With r²SCAN, we obtain for the (10-12) face of BaRu2O6 (barium ruthenium oxide) in P-31m, trigonal a surface energy σ of 0.77 J/m2.
With r²SCAN, we obtain for Ag2TiO3 in C2/c a ρ of 6.48 g cm⁻³, a decomposition energy ΔE_d (compound minus competing phases) of 9 meV per atom and a cohesive energy (E_coh) of 4.89 eV/atom.
Calculations on Ag3CuS2 (silver copper sulfide) in I41/a, tetragonal with r²SCAN yield a net magnetization of 0.00 μ_B/atom.
Calculations on Fe6Ga intermetallic in R-3m, rhombohedral with r²SCAN yield a ρ of 8.07 g cm⁻³, a decomposition energy ΔE_d (compound minus competing phases) of 5 meV per atom, a cohesive energy (E_coh) of 4.47 eV/atom and a DOS at E_F of 0.44 per eV per atom.